Simulation summary

adsorbate-free Mo (110) facet, intact adsorbed Si(OEt)4, coverage 0.89 × 10¹⁴ cm⁻² / r²SCAN on r²SCAN+rVV10 geometries (remark: partly dissociated, with a bond stretched by over 18%) / work function Φ of the adsorbate/substrate system: 3.24 eV
adsorbate-free Ru (0001) facet, intact adsorbed NF3, coverage 0.99 × 10¹⁴ cm⁻² / r²SCAN on r²SCAN+rVV10 geometries (remark: at best metastable, as a reacted form is lower) / work function Φ of the adsorbate/substrate system: 5.00 eV